DFT results

At the r²SCAN level, one H2O inserted into the amorphous Ga2O3 network as either an intact molecule or a pair of hydroxyls (Fermi level at the conduction band minimum, against water vapour) (remark: a learned potential made the glass; not checked against measurements, and a related check on crystals missed; without dispersion) shows a standard deviation over sites beside voids of the formation energy (charge 0, as two hydroxyls) of 0.52 eV and a standard deviation over sites beside voids of the formation energy (charge 0, as a whole molecule) of 0.42 eV. According to PBEsol, interstitial Ge in cubic BAs [F-43m] (in the lowest form on its migration path) (remark: not checked against measurements) has a relaxation volume (charge 0) of 29.9 Å³.